When a surface Cu atom (bonded to 9 Cu, and to N of the adsorbate; 0.1 Å above the adsorbate-free surface's top heavy atom; one of 3 alike) beside adsorbed atomic N on Cu(111) (clean surface) (adsorbed at an areal density of 1.14/nm²) is calculated with PBEsol ΔSCF on r²SCAN+rVV10 geometries, the binding energy Eb of the copper 2p3/2 level with respect to the Fermi energy after calibration to one experimental line is 932.80 eV and the Cu 2p3/2 binding energy shift relative to the substrate peak is -0.01 eV. When an F atom (in C4F4; bonded to C; F-C 1.31 Å; one of 2 alike) of reacted hexafluorobutadiene (split into 2 × F (on Al) and C4F4 (on Al and Ni)) on bare NiAl(110) (coverage 1.08 per nm²) is calculated with RPBE ΔSCF on r²SCAN+rVV10 geometries (remark: not checked against measurements; other products may be lower), the ΔEB(F 1s) vs. C4F6(g) (F bound to C, 1.31 Å from its heavy neighbor) after adding the work function Φ of the adsorbate-free surface is -2.57 eV. When wurtzite ZnO with Sc on 4.17% of the cation sites and compensating vacancies on 2.08% of the cation sites (stress-free, one quasi-random Zn45Sc2O48 cell) is calculated with HSE06 (remark: not checked against measurements), the piezoelectrically stiffened longitudinal sound velocity along the c axis is 6.02 km s⁻¹. We ran LDA + Kubo-Greenwood on PBEsol geometries on Si randomly substituted for Co in Co [P63/mmc] (6.2 defects per 100 lattice sites, initialized ferromagnetically, no phonons, orientationally averaged) (remark: not checked against measurements; the extrapolation to zero broadening is over 20% unsure) and found that its residual electrical resistivity of the up-spin subband alone (initial moments taken as spin up) is 28 μΩ cm and its residual resistivity ρ_↓ of the spin channel antiparallel to the initial magnetic moments is 130 μΩ cm.